Calculated properties

## bare Cu(111), reaction Ru(tmm)(CO)3 → C7H5O3Ru* + H* (by C-H scission; Ru(tmm)(CO)3 = tricarbonyl(trimethylenemethane)ruthenium), 0.88 nm² cell
r²SCAN+rVV10 results
Bader atomic charge of the C atom taking part in the reaction, at the transition state: -0.43 e
Bader atomic charge of the H atom taking part in the reaction, at the transition state: -0.11 e

## clean (0001) surface of ruthenium, reaction Ru(tmm)(CO)3 → Ru(tmm)(CO)2* + CO* (Ru(tmm)(CO)3 = tricarbonyl(trimethylenemethane)ruthenium) at a full inhibitor layer of benzenethiol (bound by PhSH → C6H5S* + ½ H2; 1.9 per nm²), surface cell area 1.57 nm²
r²SCAN+rVV10 results
remark: the inhibitors move aside, over an unknown barrier
Bader atomic charge of the C atom taking part in the reaction, at the transition state: 0.55 e

## clean (0001) surface of cobalt, reaction C4H7O* + H2 → butanal + H* at a full inhibitor layer of butanal (bound by butanal → C4H7O* + ½ H2; 6.1 per nm²), surface cell area 1.47 nm²
r²SCAN+rVV10 results
remark: the reference surface relaxed to a lower form; the surface rearranged as it relaxed
Bader atomic charge of the C atom taking part in the reaction, at the transition state: 0.36 e
Bader atomic charge of the O atom taking part in the reaction, at the transition state: -1.13 e

## clean TiN(100) surface, reaction C2H5S2* → C2H4 + HS* + S* at a full inhibitor layer of 1,2-ethanedithiol (bound by ethanedithiol → C2H5S2* + ½ H2; 3.4 per nm²), surface cell area 1.78 nm²
r²SCAN+rVV10 results
remark: a structure isn't fully relaxed; the reference surface relaxed to a lower form
Bader atomic charge of the C atom taking part in the reaction, at the transition state: -0.01 e

## bare WC(0001), ending in W, reaction Ru(tmm)(CO)3 → C7H5O3Ru* + H* (by C-H scission; Ru(tmm)(CO)3 = tricarbonyl(trimethylenemethane)ruthenium), 0.88 nm² cell
r²SCAN+rVV10 results
Bader atomic charge of the C atom taking part in the reaction, at the transition state: -0.60 e
Bader atomic charge of the H atom taking part in the reaction, at the transition state: -0.17 e

## clean (110) surface of tungsten, reaction Al(iBu)3 → C12H26Al* + H* (by C-H scission; Al(iBu)3 = triisobutylaluminium) at a full inhibitor layer of aniline (bound by aniline → C6H6N* + ½ H2; 2.7 per nm²), surface cell area 1.48 nm²
r²SCAN+rVV10 results
Bader atomic charge of the C atom taking part in the reaction, at the transition state: -0.21 e
Bader atomic charge of the H atom taking part in the reaction, at the transition state: -0.15 e

## clean (110) surface of molybdenum, reaction Mo(CO)6 → Mo(CO)5* + CO* at a full inhibitor layer of diethyl sulfide (bound by Et2S → C2H5S* + C2H5*; 2.6 per nm²), surface cell area 1.54 nm²
r²SCAN+rVV10 results
remark: other bonds change too; the inhibitors move aside, over an unknown barrier
Bader atomic charge of the C atom taking part in the reaction, at the transition state: 0.01 e

## clean distorted cubic-phase TaN(100), reaction Hf(NMe2)4 → C8H23HfN4* + H* (by C-H scission, on the surface's metal atoms; Hf(NMe2)4 = tetrakis(dimethylamido)hafnium), surface cell area 1.54 nm²
r²SCAN+rVV10 results
remark: a structure isn't fully relaxed; the ideal slab's distortion is peculiar to this cell
Bader atomic charge of the C atom taking part in the reaction, at the transition state: 0.11 e
Bader atomic charge of the H atom taking part in the reaction, at the transition state: -0.24 e

## clean (111) surface of platinum, reaction HfCp(NMe2)3 → C11H22HfN3* + H* (by C-H scission; HfCp(NMe2)3 = (cyclopentadienyl)tris(dimethylamido)hafnium), surface cell area 1.07 nm²
r²SCAN+rVV10 results
remark: its electronic state is in doubt
Bader atomic charge of the C atom taking part in the reaction, at the transition state: 0.28 e
Bader atomic charge of the H atom taking part in the reaction, at the transition state: 0.07 e

## amorphous MoO3 with 4.1 OH per nm² (a model of molybdenum's native oxide), reaction Ru(EtCp)2 → C14H17Ru* + H* (by C-H scission, and then H2O leaves to the gas; Ru(EtCp)2 = bis(ethylcyclopentadienyl)ruthenium) at a full inhibitor layer of butanethiol (bound by BuSH + OH* → C4H9S* + H2O; 4.1 per nm²), less one molecule per cell,, 1.46 nm² cell
r²SCAN+rVV10 results
remark: one patch of a glass that a learned potential made
Bader atomic charge of the C atom taking part in the reaction, at the transition state: 0.65 e
Bader atomic charge of the H atom taking part in the reaction, at the transition state: 0.31 e

## amorphous HfO2 with 6.7 OH per nm², reaction O-H* + HfCp(OMe)3 → O-Hf(OMe)3* + CpH (HfCp(OMe)3 = (cyclopentadienyl)trimethoxohafnium) at a full inhibitor layer of acetylacetone (enol) (bound by Hacac + OH* → C5H7O2* + H2O; 3.3 per nm²), less one molecule per cell,, 1.19 nm² cell
r²SCAN+rVV10 results
remark: one patch of a glass that a learned potential made
Bader atomic charge of the C atom taking part in the reaction, at the transition state: -0.38 e